1. interstitial N atom close to the interface between SiO2 and Si(001) (model no. 2), 1.3 Å into the Si from interface 1, bonded to 3 Si at charge +1, bonded to 3 Si at charge -1: HSE06 (remark: one site in one model; shallow levels aren't counted; includes a wider rearrangement of the stack; the defect moves or rebonds away from this site) equilibrium charge state at EF = E_VBM of Si 1 e, stable charge state at the Si CBM -1 e
2. Si monovacancy near the interface between Si3N4 and Si(001), 3.8 Å into the Si from interface 1, at a site bonded to 4 Si: TASK (remark: one site in one model; shallow levels aren't counted; the defect moves or rebonds away from this site; includes a wider rearrangement of the stack; the carrier is trapped on other atoms nearby; its rebonding leaves an atom further out short of a bond) equilibrium charge state at EF = E_VBM of Si 1 e, stable charge state at the Si CBM -2 e